[r2SCAN+rVV10] Mg3Ir2Ag [P4/mmm], (110) surface, 6.7 Å film: E_vac − E_F = 4.4 eV
[PBEsol] AlCoTiV [F4̄3m], (110) slab, thickness t = 6.3 Å: E_vac − E_F = 4.5 eV
[r2SCAN+D3(BJ)] In₂Pd [I4/mcm], (100) slab, thickness t = 6.5 Å: E_vac − E_F = 4.1 eV
[r2SCAN] SrPtAuSn2 [P4/nmm], (100) surface, 4.7 Å film: E_vac − E_F = 3.6 eV
[r2SCAN+D3(BJ)] Pd₃Sc₂Y [P4/mmm], (110) slab, thickness t = 7.1 Å: E_vac − E_F = 3.5 eV
[PBEsol] Nb3Br8, sheet: E_vac − E_F = 4.4 eV
[optPBE-vdW] CaTaIr [P4/nmm], (101) surface, 11.2 Å film: E_vac − E_F = 4.0 eV
[HISS] Fe₄Ni₅ [I4/mmm], (100) slab, thickness t = 11.3 Å (remark: doubtful): E_vac − E_F = 3.7 eV
[HISS] CuHfTi [P4/nmm], (110) slab, thickness t = 10.8 Å: E_vac − E_F = 4.0 eV
[r2SCAN] Ca₅Mg₄Y [P4/mmm], (101) slab, thickness t = 3.8 Å: E_vac − E_F = 3.1 eV
[r2SCAN] IrNiSrZn, (112̄0)-oriented film, ~8 Å thick, outermost Ir replaced by Co (remark: doubtful): E_vac − E_F = 3.5 eV
[PBEsol] monoclinic Pt₃Si, (010) slab, thickness t = 11.7 Å: E_vac − E_F = 5.3 eV
[LDA] Bi₂F₁₂Zn, neutral vacant F site (site 1 of 6) in a sheet, 30 atoms per supercell (remark: doubtful): E_vac − E_F = 8.9 eV
[r2SCAN] W4Ni9 [R-3m], (10-11) surface, 11.8 Å film: E_vac − E_F = 4.7 eV
[HSE06] IrNiTaZn [I4̄m2], (100) slab, thickness t = 3.9 Å (remark: doubtful): E_vac − E_F = 4.2 eV
[HSE12s+SOC] HfNW [P3m1], (112̄0) slab, thickness t = 4.7 Å: E_vac − E_F = 3.1 eV